A Ga atom (bonded to 5 O at 1.82 to 2.13 Å) in amorphous In-Ga-O with In:Ga = 2:1 (non-defective cell, melt-quench realization 8) was studied in LAK on r2SCAN geometries (remark: such values missed their lab check; a learned potential made the glass), where its quadrupole coupling C_Q of ⁷¹Ga equals -23.3 MHz. Ca on Al's site next to Zn on Al's site in wurtzite AlN (P63mc) (charge -1, spin 1/2, about Cs symmetry) was studied in PBEsol on HSE06 geometries, where its net spin on all the Al atoms equals 0.02 electrons, its net spin on all the Ca atoms equals 0.04 electrons, its net spin on all the N atoms equals 0.91 electrons and its net spin on all the Zn atoms equals 0.03 electrons. An N atom (in C8H18N2Ni; bonded to 2 C and Ni; one of 2 alike) of the adsorbed product of the step Si-H* + Ni(iPr-amd)2 → Si-Ni(iPr-amd)* + HiPr-amd (iPr-amd = N,N'-diisopropylacetamidinato) on dimerized Si(100) (2×1) with a monolayer of H, one on each dimer atom (θ = 0.85 nm⁻²) was studied in r2SCAN+rVV10 (remark: the product may have lower forms), where its shortest bond length N-C equals 1.33 Å, its longest bond length N-C equals 1.45 Å, its bond length N-Ni equals 1.94 Å and its height above the adsorbate-free surface's top heavy atom equals 3.5 Å. Within r2SCAN+rVV10, the reaction HCl(g) → HCl(surface, split or whole) on clean 4H-SiC(11$\bar{2}$0) after uptake of 0.9 HCl/nm² (periodic surface cell, 1.07 nm² in area) (remark: this method missed its lab check on metals) is found to have a mean reaction energy (from zero up to this coverage) of -3.45 eV. The band of the symmetric C-H stretch of CH3 bonded to C (mixed with the symmetric C-H stretch of CH2 bonded to C and O; one mode per cell) at the reacting site after the step O-H* + SiMe3(OEt) → O-SiMe2(OEt)* + CH4 on amorphous SiO$_2$ surface with 4.1 OH groups per nm² (computational cell 1.5 nm² in area) was studied in GGA-PBEsol (remark: one small patch, and a learned potential made the glass; the product may have lower forms), where its mean length of the stretching bonds equals 1.103 Å. An O atom (bonded to 1 In and 2 Ga; 3.41 Å from the defect) at an O vacancy holding one H (charge +1; as H on metal; the missing O was bonded to 1 In, 1 Ga and 1 Zn; nearest metals Zn at 1.8 Å, In at 2.0 Å, Ga at 2.5 Å, Ga at 3.3 Å and In at 3.7 Å) in amorphous InGaZnO4 (cooled at 3 K/ps) was studied in LAK on r2SCAN geometries (remark: such values missed their lab check; a learned potential made the glass), where its quadrupole coupling C_Q of ¹⁷O equals 5.26 MHz. The reaction Cu(CNCH3)* + 2 Cl* → Cu vacancy + CuCl2(CNCH3)(g) at a top Cu atom (originally bonded to 4 Cl) on CuCl2(001) (1.67 nm² cell) was studied in r2SCAN+rVV10 (remark: not checked against measurements; a lower magnetic state may exist; a structure isn't fully relaxed; another spin state is close in energy; includes a change of distant moments; its electronic state is in doubt), where its desorption energy of the etch product equals 2.44 eV. A Ga atom (bonded to 4 N at 1.92 to 1.95 Å; 3.8 Å from the defect's centre; 6.2 Å into the GaN from the interface at the Ga face (0001) of GaN) at interstitial H (charge -1; 2.9 Å into the GaN from the interface at the Ga face (0001) of GaN) in a stack of commensurately strained Al$_{0.25}$Ga$_{0.75}$N on (0001) GaN was studied in HSE06 ΔSCF (remark: atoms' shifts narrowly missed their lab check; one small model of the interface; the alloy is an ordered stand-in), where its core-level Ga 2p binding-energy shift (relative to the mean line inside the GaN without the defect) equals -0.45 eV. Within LAK on r2SCAN geometries, an In atom (bonded to 5 O; 3.07 Å from the defect) at interstitial H (charge +1; as a hydroxyl; nearest metals In at 2.6 Å, In at 2.6 Å, Zn at 2.7 Å, Zn at 2.7 Å and In at 3.0 Å) in a-InGaZnO (In:Ga:Zn = 5:1:6) (remark: such values missed their lab check, which had only other elements; a learned potential made the glass) is found to have a quadrupole coupling C_Q of ¹¹⁵In of 262 MHz. Within r2SCAN with HSE06 band edges, a substitutional hydrogen impurity at the selenium site in cubic magnesium zinc selenide (MgZn$_3$Se$_4$) (P$\bar{4}$3m) (chemically ordered alloy, growth conditions giving the lowest formation energy, Δμ(H) = -0.71 eV, Δμ(Se) = -1.7 eV with respect to elemental H and Se) (remark: not checked against measurements) is found to have a formation energy with Fermi level at valence band top (charge +1) of 0.51 eV, a formation energy with Fermi level at valence band top (charge -1) of 4.82 eV, a formation energy with Fermi level at valence band top (charge -2) of 8.32 eV and a formation energy with Fermi level in mid gap of 1.83 eV. the gas-phase ligand exchange Ti(N(CH3)2)2Cl2 + Al(CH3)3 → Ti(N(CH3)2)2(CH3)Cl + Al(CH3)2Cl was studied in r2SCAN-D4//ωB97X-D3(BJ) (remark: not checked against measurements), where its transition-state enthalpy at 298 K (relative to the separated reactants, singlet path, step 1 of 2) equals -23.2 kJ/mol. Within HSE06 on r2SCAN geometries, bulk AlP (F-43m) in which 3.12% of the phosphorus sites are occupied by germanium (impurity density 7.6×10²⁰ cm⁻³) (neutral dopant in a -43m configuration, repeated periodically, cell clamped at the dopant-free r2SCAN lattice, SO coupling ignored) (remark: not checked against measurements; another form is close in energy, and other methods may prefer it; unreliable, as the coarse k-mesh may polarize the carriers falsely; its carriers are neither clearly free nor bound) is found to have a spin splitting of the conduction band edge (minority minus majority) of 0.005 eV. Within r²SCAN, Sc- and F-doped o-Hf$_{0.5}$Zr$_{0.5}$O$_2$ (Pca2₁), Sc on 3.12% of cation sites and F on 1.56% of anion sites (σ = 0, one Zr$_{16}$Hf$_{15}$ScO$_{63}$F SQS supercell, coherent polarization reversal with polar/spacer layer exchange) (remark: the same calculation in r2SCAN+rVV10 missed its lab check; another path to the same state is lower; real films switch at far lower fields) is found to have an intrinsic coercive field from the path's steepest slope (forward) of 14.3 MV/cm and an intrinsic coercive field from the path's steepest slope (backward) of 12.2 MV/cm. Within HSE, a pair made of a substitutional gallium impurity at the aluminum site and a substitutional gallium impurity at the aluminum site in alpha-Al$_2$O$_3$ (R$\bar{3}$c) (q = +1, S = 1/2, approximately C1 symmetry) is found to have a net spin on all the Al atoms of -0.02 electrons, a net spin on all the Ga atoms of 0.00 electrons and a net spin on all the O atoms of 1.02 electrons. Within PBEsol on HSE06 geometries, a pair made of a substitutional nitrogen impurity at the oxygen site and a substitutional nitrogen impurity at the oxygen site in zircon-type ZrSiO$_4$ (charge +1, spin 1/2, about C1 symmetry, nucleus: Zr with 6 O at 2.06 to 2.42 Å and 2 N at 2.16 to 2.25 Å, 2.16 Å from the atom with the most spin) (remark: a lower, rearranged state exists; the isotropic part is numerically unsure by about 3 MHz; the isotropic part lacks core polarization) is found to have an isotropic ⁹¹Zr hyperfine coupling a of 7.37 MHz. Mg/V(110), single adatom at a close-packed step was studied in transition-state theory on PBEsol (remark: the same calculation in r2SCAN+rVV10 missed its lab check on barriers; the search for paths was incomplete; a saddle lies slightly off the traced path; the prefactor is assumed, and may be tenfold off), where its rate per path of descending the step by exchange (25 °C) equals 0.041 s⁻¹, its rate per path of descending the step by exchange (100 °C) equals 22 s⁻¹, its rate per path of descending the step by exchange (250 °C) equals 29000 s⁻¹ and its rate per path of descending the step by exchange (400 °C) equals 1.5e+06 s⁻¹.